Computed values

When SrLa2AlN [No. 123] is calculated with MACE-MPA-0 (machine-learned potential), the C44 is 37.65 GPa, the Poisson's ratio (Hill) is 0.245, the vL (polycrystal) is 4.555 km s⁻¹, the polycrystalline transverse sound velocity is 2.647 km s⁻¹ and the θD^el is 293.5 K.
We ran PET-OMAD-S (machine-learned potential) on LuTa2Ru3 [No. 123] and found that its C44 is 65.64 GPa, its Poisson's ratio (Hill) is 0.311, its vL (polycrystal) is 4.471 km s⁻¹, its polycrystalline transverse sound velocity is 2.343 km s⁻¹ and its θD^el is 306.8 K.
When TiAuZn [No. 99] is calculated with PET-OMat-S (machine-learned potential), the C44 is 69.65 GPa, the Poisson's ratio (Hill) is 0.335, the vL (polycrystal) is 3.992 km s⁻¹, the polycrystalline transverse sound velocity is 1.990 km s⁻¹ and the θD^el is 262.0 K.
When TaAl2W3 [P4/mmm] is calculated with PET-OMat-S (machine-learned potential), the C44 is 73.09 GPa, the Poisson's ratio (Hill) is 0.341, the vL (polycrystal) is 4.700 km s⁻¹, the polycrystalline transverse sound velocity is 2.310 km s⁻¹ and the θD^el is 305.9 K.
We ran MACE-MPA-0 (machine-learned potential) on Ag3TiAl4 [No. 123] and found that its C44 is 15.72 GPa, its Poisson's ratio (Hill) is 0.374, its vL (polycrystal) is 4.554 km s⁻¹, its polycrystalline transverse sound velocity is 2.043 km s⁻¹ and its θD^el is 270.1 K.
When CdZnSn2O6 [No. 146] is calculated with MACE-MPA-0 (machine-learned potential), the C44 is 17.72 GPa, the Poisson's ratio (Hill) is 0.374, the vL (polycrystal) is 5.127 km s⁻¹, the polycrystalline transverse sound velocity is 2.302 km s⁻¹ and the θD^el is 331.7 K.
When LiLa2AuO2Te2 [No. 115] is calculated with MACE-MPA-0 (machine-learned potential), the C44 is 19.76 GPa, the Poisson's ratio (Hill) is 0.322, the vL (polycrystal) is 3.583 km s⁻¹, the polycrystalline transverse sound velocity is 1.838 km s⁻¹ and the θD^el is 219.3 K.
We ran SevenNet-l3i5 (machine-learned potential) on ZnLaPt2Al2 [No. 164] and found that its C44 is 10.84 GPa, its Poisson's ratio (Hill) is 0.422, its vL (polycrystal) is 3.705 km s⁻¹, its polycrystalline transverse sound velocity is 1.359 km s⁻¹ and its θD^el is 172.0 K.